First-principles data

## Rb2AgTaS4 (P-1), P substituting for S, 1 in 16
DD-r2SCANH results
calculated HOMO-LUMO gap: 2.544 eV
total spin moment per cell: 1 μ_B
largest on-site spin moment: 0.320 μ_B

## HfSn3O8 (P2), neutral Cu at an interstitial site (Cu_i), 24-atom supercell
HSE06 results
calculated HOMO-LUMO gap: 0.000 eV

## Hg2Zn2Se3Te (R3m), neutral Zn vacancy (VZn) (site 2 of 2), 32-atom supercell
r2SCAN results
calculated HOMO-LUMO gap: 0.000 eV

## AuAgF6 (R-3), substitutional Cd on the Au site (CdAu), 1/4 substitution
LDA results
calculated HOMO-LUMO gap: 0.000 eV

## MnC6N6H8O2 (C2/m), neutral H vacancy (site 2 of 3), 46-atom cell
GAM results
calculated HOMO-LUMO gap: 0.548 eV

## MgPbF6 (R-3), substitutional Bi on the Pb site (BiPb), 1/4 substitution
DD-RSH-CAM results
calculated HOMO-LUMO gap: 4.307 eV
total spin moment per cell: 1 μ_B
largest on-site spin moment: 0.236 μ_B

## CdInAsS (R3m), substitutional Cu on the Cd site (CuCd), 1/7 substitution
PBEsol results
calculated HOMO-LUMO gap: 0.000 eV

## Cu2CrSe4, Bi substituting for Cu in a sheet, 1 in 8
r2SCAN results
calculated HOMO-LUMO gap: 0.000 eV

## Cs3YF6 (P-1), O substituting for F (site 1 of 3), 1 in 18
HSE06 results
calculated HOMO-LUMO gap: 3.608 eV
total spin moment per cell: 1 μ_B
largest on-site spin moment: 0.899 μ_B

## CdZn2STe2 (C222)
rMS-RPBEl results
calculated HOMO-LUMO gap: 0.000 eV

## SnGe7Se7Te (Pmm2), neutral antisite Sn on the Ge sublattice (SnGe) (site 4 of 5), 32-atom supercell
revTPSS results
calculated HOMO-LUMO gap: 0.000 eV

## Hg4SSe2Te (P1)
TPSSh results
remark: doubtful
calculated HOMO-LUMO gap: 0.169 eV

## W4STe7 (Cm), neutral W vacancy (VW) (site 2 of 4), 24-atom supercell
MVS results
calculated HOMO-LUMO gap: 0.000 eV

## Sr2ScTaO6 (C2/m), substitutional Mo on the Ta site (MoTa), 1/4 substitution
DD-r2SCANH results
calculated HOMO-LUMO gap: 2.816 eV
total spin moment per cell: 1 μ_B
largest on-site spin moment: 0.597 μ_B

## MgCdZnO3 (P63mc), neutral O vacancy (next to 1 Mg and 3 Zn), 48-atom cell
SCAN+rVV10 results
calculated HOMO-LUMO gap: 0.131 eV

## YScN2 (C2), substitutional S on the N site (SN) (site 1 of 3), 1/24 substitution
PBEsol results
calculated HOMO-LUMO gap: 0.000 eV

## Mn2FeC6N6 (P-31m), neutral antisite N on the C sublattice (NC), 30-atom supercell
DD-r2SCANH results
calculated HOMO-LUMO gap: 2.640 eV
total spin moment per cell: 1 μ_B
largest on-site spin moment: 4.536 μ_B

## Rb6AlSb3 (P21/m), neutral Sb vacancy (8-fold site), 40-atom cell
DD-r2SCANH results
calculated HOMO-LUMO gap: 0.875 eV
total spin moment per cell: 1 μ_B
largest on-site spin moment: 0.099 μ_B

## AlPd11Sn4 (Amm2), close dopant pair
HSE06 results
calculated HOMO-LUMO gap: 0.000 eV

## CuSO4, neutral O vacancy (2-fold site) in a sheet, 24-atom cell
HSE06 results
calculated HOMO-LUMO gap: 2.721 eV
total spin moment per cell: 4 μ_B
largest on-site spin moment: 0.754 μ_B

## Mg2CdTeO6 (R3), neutral Te vacancy (VTe), 40-atom supercell
CAM-B3LYP results
calculated HOMO-LUMO gap: 5.411 eV
total spin moment per cell: 6 μ_B
largest on-site spin moment: 0.861 μ_B

## Sb4Te3 (R-3m), substitutional Ga on the Sb site (GaSb) (6-fold site), 1/16 substitution
HSE06 results
remark: doubtful
calculated HOMO-LUMO gap: 0.000 eV

## β-InSe (P63/mmc), Zr substituting for In, 1 in 16
DD-RSH-CAM results
calculated HOMO-LUMO gap: 0.000 eV

## Tl2SnTe5 (Fmmm), Bi substituting for Te (4-fold site), 1 in 20
LDA results
calculated HOMO-LUMO gap: 0.000 eV

## orthorhombic strontium digermanide, neutral Ar at an interstitial site (Ar_i), 24-atom supercell
LDA results
calculated HOMO-LUMO gap: 0.000 eV

## In3Al3PSb5 (P3m1), neutral antisite Sb on the In sublattice (SbIn) (next to 4 Sb), 36-atom supercell
HSEsol results
calculated HOMO-LUMO gap: 0.000 eV
total spin moment per cell: 0.000 μ_B
largest on-site spin moment: 0.000 μ_B

## VP2O7 (C2/c)
r2SCANh results
calculated HOMO-LUMO gap: 3.299 eV
largest on-site spin moment: 0.808 μ_B

## In3Ga4AsSb6 (P1), neutral In vacancy (VIn) (site 2 of 3), 28-atom supercell
r2SCAN results
calculated HOMO-LUMO gap: 0.000 eV

## Cs3NaMo2O8 (P-3m1), neutral O vacancy (2-fold site), 28-atom cell
DD-RSH-CAM results
calculated HOMO-LUMO gap: 4.653 eV

## As5P (Aem2), substitutional Se on the P site (SeP), 1/6 substitution
vdW-DF-cx results
calculated HOMO-LUMO gap: 0.000 eV

## Pb6S5Se (Pmmm), substitutional P on the S site (PS) (site 3 of 3), 1/10 substitution
PBEsol results
calculated HOMO-LUMO gap: 0.000 eV

## Cs3PoSe (P-6), substitutional Sb on the Po site (SbPo) (site 2 of 2), 1/6 substitution
PBE0 results
calculated HOMO-LUMO gap: 1.717 eV
total spin moment per cell: 1 μ_B
largest on-site spin moment: 0.451 μ_B